amorphous MoO3 with 4.1 × 10¹⁴ OH/cm² (model of Mo native oxide), reaction OH* + AcOH → OAc* + H2O (AcOH = acetic acid), 1.46 nm² cell, gas at 10 Pa; transition-state theory on rev-vdW-DF2//r²SCAN+rVV10 (remark: not checked against measurements; one patch of a glass that a learned potential made); Arrhenius activation energy for product desorption into the gas phase at 250 °C: 0.42 eV; log10(k_des/s⁻¹) of the gaseous product at 250 °C: 12.5
the reaction Al(CH3O)(CH3)2* → Al(CH3O)(CH3)* + CH3* on Al-terminated Al3Ta(110); RPBE//rev-vdW-DF2 (remark: this method puts whole depositions too far uphill); energy of reaction with all species adsorbed separately: 0.06 eV